Simulation summary

| formula | symmetry | system | method | remark | result | measured |
|---|---|---|---|---|---|---|
| Ga₇BN₈ | Pm | - | GLLB-SC | - | harmonic mean of the directional hole effective masses 0.566 mₑ | - |
| Bi₂FeAlO₆ | R-3 | -1% (0001) biaxial strain | LDA+U | - | harmonic mean of the directional hole effective masses 1.221 mₑ; highest spin moment of any atom 4.188 μ_B; E(ε) − E(0) 2.633 meV per atom; avg. in-plane stress (+ = tension) -3.917 GPa | - |
| RbLaF4 | R-3m | - | DFT-LDA | doubtful | harmonic mean of the directional hole effective masses 3.508 mₑ | - |
| SnSi₂O₆ | C2 | -2.4% (001) biaxial strain | vdW-DF-cx | - | harmonic mean of the directional hole effective masses 3.106 mₑ; E(ε) − E(0) 3.776 meV per atom; avg. in-plane stress (+ = tension) -1.870 GPa | - |
| RhF₃ | R-3c | - | r²SCAN | - | harmonic mean of the directional hole effective masses 2.766 mₑ | - |
| BaCaO2 | P-6m2 | - | GGA-PBE | - | harmonic mean of the directional hole effective masses 0.913 mₑ; shear modulus (VRH average) 27.70 GPa; E_VRH 74.29 GPa; elastic stiffness coefficient c11 128.9 GPa; elastic stiffness coefficient c12 67.68 GPa | - |
| trigonal Se | P3221 | -1.5% uniaxial strain along [11-20] | revPBE+D3 | - | harmonic mean of the directional hole effective masses 0.304 mₑ; E(ε) − E(0) 0.422 meV per atom; σ_uniaxial (tensile > 0) -0.265 GPa | unstrained Se (trigonal, P3121): hole mass = 1.4 m_e (density-of-states) |
| Sr₂TiHfO₆ | I4/m | - | GGA-PBEsol | doubtful | harmonic mean of the directional hole effective masses 1.827 mₑ | - |
| ordered W₀.₅Mo₀.₅S₂ | - | 2D slab, uniaxial ε = -1.5% along the shortest lattice translation | GGA-PBE | - | harmonic mean of the directional hole effective masses 0.495 mₑ; E(ε) − E(0) 2.950 meV per atom; uniaxial membrane stress (negative in compression) -2.093 N/m | - |
| Nowotny–Juza LiZnP | - | ε_[110] = +2.25%, uniaxial | SCAN | - | harmonic mean of the directional hole effective masses 0.244 mₑ; E(ε) − E(0) 3.187 meV per atom; σ_uniaxial (tensile > 0) 2.924 GPa | - |
| K₂SnCl₆ | Fm-3m | +2.4% uniaxial deformation along [110], cell otherwise fixed | PW91 | doubtful | harmonic mean of the directional hole effective masses 1.698 mₑ | - |
| ordered Hf₀.₂₅Ti₀.₇₅O₂ | P2 | - | optB88-vdW | - | harmonic mean of the directional hole effective masses 2.047 mₑ | - |
| orthorhombic SiSe₂ | - | - | r2SCAN+D3(BJ) | - | harmonic mean of the directional hole effective masses 1.302 mₑ | - |
| GaNbO₄ | Cmmm | - | mBJ | - | harmonic mean of the directional hole effective masses 2.036 mₑ | - |
| ordered W₀.₇₅Mo₀.₂₅Se₂ | Pmm2 | (010) plane strained biaxially by +1.5%, remaining dimensions unchanged | PBE+D3(BJ) | - | harmonic mean of the directional hole effective masses 0.807 mₑ; E(ε) − E(0) 5.967 meV per atom; avg. in-plane stress (+ = tension) 3.325 GPa | - |
| RbNaLi₂O₂ | Pmn2₁ | - | GGA-PBEsol | - | harmonic mean of the directional hole effective masses 1.803 mₑ | - |